With PET-OMat-S+D3(BJ) (machine-learned potential), we obtain for AlIn2As3 in Imm2 a lowest zone-center optical phonon frequency (negative if imaginary) of 50.45 1/cm.
Calculations on Zn6BeSe7 in R3m with r2SCAN yield a Debye temperature from elastic wave velocities of 294.4 K.
With PBEsol, we obtain for Ni3Co4Ag in P3m1 (-1.5% biaxial strain parallel to (0001)) a mean atomic volume of 11.0 Å3/atom.
Calculations on ZnPdY2O6 in R-3 with SCAN+rVV10 yield an electron effective mass of 2.21 m₀.
With r2SCAN+rVV10, we obtain for Mo3Se4 in R-3m (remark: not the ground state) a calculated density of 6.759 g/cc, a mean distance to the closest neighbouring atom of 2.582 angstrom, an a-axis lattice constant of 3.729 angstrom, a unit-cell edge length c of 36.95 angstrom and a mean distance d_avg of the 6 nearest atoms from the Mo site of 2.660 angstrom. Experimentally, Mo3Se4 (rhombohedral Chevrel phase, R-3) has a density of 6.81 g/cm³.
With BEEF-vdW, we obtain for Sc4AuAg2Al in R-3m a density of electronic states g(E) within roughly 0.2 eV on either side of the Fermi level of 0.920 states/eV per atom.
Calculations on Sn2Ca4S3O5 in Pm (+0.5% biaxial strain parallel to (001)) with PBEsol (remark: doubtful) yield a hole effective mass mh* harmonically averaged over directions of 0.780 m₀.
Calculations on AuAgPd8 in P2/m with r2SCAN yield a calculated density of 12.48 g/cc, a mean distance to the closest neighbouring atom of 2.766 angstrom, an a-axis lattice constant of 4.824 angstrom, a cell parameter along the b axis of 2.789 angstrom, a unit-cell edge length c of 11.54 angstrom and a lattice angle β of the conventional cell of 97.93 degrees.